Calculated properties

## Pb4CdTe5 (110) surface (#87), 14.2 Å slab
DFT (r2SCAN) results
surface energy: 0.27 J/m²

## nickeline (nickel arsenide), (10-10) slab, 15.6 Å slab
DFT-LDA results
remark: doubtful: it includes the strain energy of another functional's geometry
surface energy: 1.12 J/m²